DFT results

Compound  Space group  System  Method  Remark  Result
SiGe model cluster GeH2(SiH3)-SiH3 at the second transition state of its germanium–silicon bond scission by HF in aqueous medium  -  1 further explicit water, etchant at 1 mol/L, direct path with no adduct; at this point: H transfer  B3LYP-D4/C-PCM  -  Ge-Si distance (bond to the leaving group) 4.300 Å; magnitude of the imaginary frequency 290 cm-1
m-HfO2  -  Si–W complex (Si_Hf–W_Hf), charge 0, C1 symmetry  HSE06 at r2SCAN's lattice  -  mean distance from Si to 3 O neighbours (for the defect's Si) 1.663 Å
RhCl3 adsorbate on the RhAl(110) slab with mixed Al–Rh termination and a pre-existing adlayer of 7.9 CH3 units per nm²  -  slab area 1.01 × 10⁻¹⁴ cm² per cell  optB88-vdW//rev-vdW-DF2  the same calculation in rev-vdW-DF2 missed its lab check on clean surfaces; an adsorbed state may be short-lived  adsorption energy (negative if bound) -1.77 eV
non-crystalline In-Ga oxide of metal composition In:Ga = 2:1  -  O atom (bonded to 3 Ga; 2.92 Å from the defect) at an O vacancy holding one H (charge -1; as H on metal; the missing O was bonded to 2 In and 2 Ga; nearest metals In at 1.9 Å, Ga at 1.9 Å, Ga at 2.1 Å, In at 2.6 Å and Ga at 3.5 Å)  r²SCAN  not checked against measurements; a learned potential made the glass; metals trap two of the electrons, and in HSE06 such forms are almost never as stable as charge +1; without the cell's charged background, about 0.2 eV higher per unit of positive charge; with the core hole its sign may differ  initial-state O 1s binding-energy shift (relative to its element's mean in the defect-free film) 0.79 eV; initial-state O 1s binding-energy shift (relative to the same atom without the defect) -0.11 eV
amorphous HfO2 on amorphous In2O3  -  added F atom (bonded to 3 In at 2.30 to 2.35 Å; 3.3 Å into the amorphous In2O3 from the interface) at an O vacancy with added 2 F (charge 0; 5.5 Å into the amorphous In2O3 from the interface) in a stack  HSE06 ΔSCF  atoms' shifts narrowly missed their lab check; one small model of the interface; includes a wider rearrangement of the stack  core-level F 1s binding energy (from the valence band maximum of amorphous In2O3, calibrated to one measured line) 681.26 eV
amorphous Ga2O3 (a-Ga2O3)  -  Ga atom (bonded to 5 O; 3.97 Å from the defect) at an O vacancy holding two H (charge +2; as one H on metal and a hydroxyl; the missing O was bonded to 3 Ga; nearest metals Ga at 1.8 Å, Ga at 1.8 Å, Ga at 2.3 Å, Ga at 2.9 Å and Ga at 3.3 Å)  HSE06 on r2SCAN geometries  such values missed their lab check; a learned potential made the glass  quadrupole coupling C_Q of ⁷¹Ga 20.0 MHz
Nb  Im-3m  Rh migration by the interstitial mechanism  RPBE on r2SCAN geometries  the same calculation in r2SCAN missed its lab check  energy of the highest saddle above the substitutional guest 3.37 eV
Si2N2O  Cmc21  B on Si's site next to B on Si's site, charge -1, spin 1/2, about C1 symmetry, nucleus: B with 1 O at 1.47 Å and 3 N at 1.55 to 1.69 Å, part of the defect, 1.69 Å from the atom with the most spin  HSE  -  quadrupole coupling eQVzz/h of ¹¹B 0.84 MHz; field-gradient asymmetry η 0.87; net spin on the atom (in its Voronoi cell) -0.011 electrons; net s spin on the atom (in its PAW sphere) -0.004 electrons; net p spin on the atom (in its PAW sphere) -0.013 electrons
TaN  No. 187  Ir diffusing by the vacancy mechanism, on N's site, paired with a vacancy of N  r²SCAN  -  Bader charge of Ir (in the lowest state) -1.80 e; magnetic moment of Ir (in the lowest state) 0 μB; relaxation volume (in the lowest state) 17.6 Å³; shortest Ir-N distance (in the lowest state) 2.28 Å; shortest Ir-Ta distance (in the lowest state) 2.30 Å
gas-phase dissociation Ru(CO)2(tBu-dad) → Ru(CO)2 + tBu-dad  -  tBu-dad: 1,4-di-tert-butyl-1,4-diazabutadiene  ωB97M-V//ωB97X-D3(BJ)  not checked against measurements; a ground state's spin is unsure  bond dissociation energy at 0 K 2.76 eV
zinc-blende SiC  -  Pt-on-Si substitution, 3C polytype, charge 0, spin 1, about Cs symmetry, nucleus: C with 3 Si at 1.85 to 1.89 Å and 1 Pt at 2.04 Å, 2.04 Å from the atom with the most spin  PBEsol on HSE06 geometries  the ground state is unsure  isotropic ¹³C hyperfine coupling a 3.20 MHz; axial ¹³C hyperfine coupling b (A∥ = a + 2b) 5.65 MHz; net spin on the atom (in its Voronoi cell) 0.153 electrons
zinc-blende GaAs  F-43m  Ga on As's site next to N on As's site, charge +1, spin 1/2, about C1 symmetry, nucleus: As with 4 Ga at 2.44 to 2.47 Å, 4.16 Å from the atom with the most spin  PBEsol on HSE06 geometries  -  quadrupole coupling eQVzz/h of ⁷⁵As 9.24 MHz; net spin on the atom (in its Voronoi cell) 0.045 electrons
homogeneous gas reaction in which IrCl3 oxidatively adds HI to afford IrHCl3I  -  -  ωB97X-D3(BJ)  -  reaction entropy at 298 K and 1 bar -140.9 J/(mol K); zero-point contribution to the reaction enthalpy 9.5 kJ/mol
single Mg adatom on clean AlN(10-10)  -  unreacted with the surface  rev-vdW-DF2  the same calculation in r2SCAN+rVV10 missed its lab check  binding energy against the free atom (positive if bound) 1.32 eV
amorphous SiBCN network in which 8% of the atoms are hydrogen (simulation cell Si28B24N54C8H10)  -  reaction B-C + CH3OH → B-OCH3 + H-C of one molecule with one B-C bond, at one 1.53 Å bond picked for a low transition state, with the attacked B bonded to 2 N and 1 C, and the leaving C to 2 B and 2 Si at angles of 86°, 113° and 129° to the bond  transition-state theory on r2SCAN+rVV10  not checked against measurements; the glass is a bond-switching model; this glass's gap and easiest reactions may be those of defects; may be several orders of magnitude too high; no tunnelling or back reaction  log10 of the rate constant in s⁻¹ (once the molecule is beside the bond, 25 °C) -11.8; log10 of the rate per bond in s⁻¹ (in equilibrium with the gas at 1 bar, 25 °C) -12.8
Al(CH3CH(CH2)CH3)2(acac) adsorbed on Al-terminated NiAl(100)  -  acac: acetylacetonate  RPBE//rev-vdW-DF2  the same calculation in rev-vdW-DF2 missed its lab check  adsorption energy (negative if bound) -1.01 eV; formation energy (against Al(s), CH4(g), H2O(g) and H2(g)) 9.91 eV